DFT results

We ran r2SCAN meta-GGA on tetragonal Ir4RhW5 (P4/mmm, #123) and found that its volume is 14.8 Å³/atom.

When tetragonal Pd9Ta2Mg (I4/mmm, #139) is calculated with r2SCAN meta-GGA, the electrons per atom (filled shells, Ta 5d) is 3.6, the band centre from the Fermi level (filled shells, Ta 5d) is -3.36 eV, the electrons per atom (filled shells, Pd 4d) is 9.3 and the band centre from the Fermi level (filled shells, Pd 4d) is -3.26 eV.

We ran HSE06 hybrid DFT on rhombohedral Mn3PSe8 (R-3m, #166) and found that its theoretical band gap is 0.12 eV.

When tetragonal Bi2Pd9Ca (P4/mmm, #123) is calculated with r2SCAN meta-GGA, the permittivity at 633 nm (ε1) is -3.0 and the permittivity at 633 nm (ε2) is 31.

We ran r²SCAN+rVV10 on Cu2TeI4 (I4/m) and found that its electron mass (in the ab plane) is 0.70 m_e and its electron mass (along c) is 1.9 m_e.

We ran r2SCAN meta-GGA on SrY3Pt8 (P3m1) and found that its electrons per atom (filled shells, Y 4d) is 2.0, its band centre from the Fermi level (filled shells, Y 4d) is -3.07 eV, its electrons per atom (filled shells, Pt 5d) is 9.0 and its band centre from the Fermi level (filled shells, Pt 5d) is -3.47 eV.

When monoclinic Au2TeS (Cm, #8) is calculated with r²SCAN+rVV10, the bulk over shear modulus is 2.55, the longitudinal sound speed is 2.23 km/s, the transverse sound speed is 1.13 km/s, the mean sound speed is 1.27 km/s, the Debye temperature is 130 K and the minimum lattice thermal conductivity is 0.30 W/(m K).

When CsRhS2 (R-3m) is calculated with r²SCAN shifted to the HSE06 gap, the refractive index at long wavelengths is 2.88, the electronic permittivity is 8.32, the refractive index at 589 nm is 3.37, the birefringence at long wavelengths is 0.544, the birefringence at 589 nm is 0.844 and the onset of direct absorption at 1 per μm is 2.33 eV.

When monoclinic Rh2TlLi3O6 (C2/m, #12) is calculated with r2SCAN meta-GGA, the mean Bader charge (Li) is 0.91 e, the mean Bader charge (Tl) is 1.49 e, the mean Bader charge (Rh) is 1.29 e and the mean Bader charge (O) is -1.13 e.

We ran r2SCAN meta-GGA on costibite (CoSbS) and found that its absorption of a small sphere in water (400 to 700 nm) is 8.3 μm²/μm³ and its absorption of a small sphere in water (700 to 1350 nm) is 1.4 μm²/μm³.

When hexagonal IrMo4Zr9 (P63/mmc, #194) is calculated with r2SCAN meta-GGA, the mean Bader basin volume (Zr) is 18.6 Å³, the mean Bader basin volume (Mo) is 23.1 Å³ and the mean Bader basin volume (Ir) is 29.0 Å³.

When monoclinic Zn2RhSr2 (C2/m, #12) is calculated with r2SCAN meta-GGA, the states at the Fermi level per eV per atom of its element (Sr 4d) is 0.51, the states at the Fermi level per eV per atom of its element (Rh 4d) is 0.35 and the states at the Fermi level per eV per atom of its element (Zn 3d) is 0.007.